compound & symmetry & system & method & remark & result \\
\hline
LuCuSn & P6$_3$/mmc & after r2SCAN structural relaxation & r2SCAN + spin-orbit coupling & - & resistivity–mean free path product for transport along a, constant-λ approximation 20.2 ×10⁻¹⁶ Ω m²; product of bulk resistivity and electron mean free path for current along c, with constant mean free path 35.2 ×10⁻¹⁶ Ω m²; product of bulk resistivity and electron mean free path ρ$_{0λ}$ (constant λ, conductivity averaged over directions) 23.6 ×10⁻¹⁶ Ω m² \\
oxygen vacancy in 10:1:1 amorphous In-Ga-Zn oxide (In:Ga:Zn cation ratio) & - & model 7 (177 atoms/cell) & DD-PBE0 + transition-state theory with r2SCAN prefactors & a learned potential made the glass; not checked against measurements; the highest saddle's energy is only estimated; corrected for the glass's own relaxation & log10 of the defect diffusion coefficient in cm²/s at 300 °C, with the Fermi level at the CBM and trapping at charge 0 -12.4; log10 of the defect diffusion coefficient in cm²/s at 400 °C, with the Fermi level at the CBM and trapping at charge 0 -10.9 \\